Calculated properties

* TaCl4(ads) on nitrogen-terminated ε-TaN(10-11): r2SCAN+rVV10//rev-vdW-DF2 (remark: the same calculation in rev-vdW-DF2 missed its lab check on binding energies) harmonic ΔG_ads at 200 °C, 10 Pa -3.93 eV, harmonic ΔG_ads at 300 °C, 10 Pa -3.64 eV, harmonic ΔG_ads at 400 °C, 10 Pa -3.35 eV
* ZrO2:Si (Pca2₁, Si on 6.25% of cation sites), εxx = εyy = +2% referred to the polar phase's (001) plane, this phase's own lowest-energy orientation, one SQS realization, Zr30Si2O64: r2SCAN+rVV10 (remark: not checked against measurements; the best-oriented polar phase is strongly distorted) total energy minus that of the monoclinic film 47.3 meV per formula unit
* A-La2O3, C_O, charge -2, on the O site with 6 La at 2.73 Å, atom: C with 6 La at 2.67 to 2.69 Å and 6 O at 3.24 to 3.25 Å, part of the defect: HSE06 ΔSCF on r2SCAN geometries (remark: such values missed their lab check) ΔEB(C 1s) relative to C_La (q = +1) -10.37 eV
* underdense amorphous InGaZnO4 of density 4.75 g/cm³, O atom (bonded to 1 Ga and 2 Zn; 3.91 Å from the defect) at an O vacancy (charge +2; the missing O was bonded to 2 In and 1 Zn; nearest metals Zn at 2.4 Å, Zn at 2.8 Å, In at 2.9 Å, Ga at 3.9 Å and Zn at 4.0 Å): r2SCAN (remark: such values missed their lab check; a learned potential made the glass; includes a lasting rearrangement of the glass) ¹⁷O quadrupole coupling constant (C_Q) 4.15 MHz, asymmetry parameter η of the electric field gradient tensor 0.51
* first transition state encountered when aqueous F⁻ breaks the Sn-O bond of Sn(OH)3-OSn(OH)3 (a cluster representing SnO2), 3 further explicit waters, etchant at 1 mol/L, a path on which the metal first binds the new group; at this point: Sn-F forms and 2 H transfers: B3LYP-D4/C-PCM length of the Sn–O bond to the leaving group 2.165 Å, magnitude of the unstable-mode frequency 68 1/cm, interatomic distance r(Sn-F) for the developing bond 2.954 Å, entering group–reaction centre–leaving group angle 87 °
* near-interface Ga vacancy with 2 added H in an amorphous Al2O3/amorphous InGa3Zn2O8 stack, at a depth of 2.2 Å in amorphous InGa3Zn2O8 from interface 1: r2SCAN (remark: one site in one model; one charge is only metastable; the glass itself may hold the carrier; the same calculation in HSE06 missed its lab check) trap energy ET − EV for the 0/-1 transition, with respect to the a-InGa3Zn2O8 valence band -0.71 eV
* bare Cu(111) surface, reaction Hf(NMe2)4 → C8H23HfN4* + H* (by C-H scission; Hf(NMe2)4 = tetrakis(dimethylamido)hafnium) at a full inhibitor layer of butylphosphonic acid (bound by BuPO3H2 → PC4H10O3* + ½ H2; 5.4 per nm²), in-plane cell area 1.48 nm²: optB88-vdW//r2SCAN+rVV10 (remark: not checked against measurements; a surface atom is drawn up, over an unknown barrier; from a constrained structure, not a true saddle) ΔETS (vs. separated reactants) 2.71 eV, transition-state energy relative to the adsorbed state 3.46 eV
* sinoite (Si2N2O), Sb_Si, energetically preferred configuration in each charge state: HSE06 (remark: not checked against measurements) minimum principal component of the elastic dipole tensor, charge state -1, Fermi level at the valence band maximum (positive for expansion) 2.6 eV, intermediate principal component of the defect elastic dipole in charge state -1, Fermi energy at the valence-band maximum, positive for a defect that expands the host 14.1 eV, highest principal component of the elastic dipole tensor, P_max (charge state -1, Fermi level at the valence band maximum, positive for expansion of the host) 26.7 eV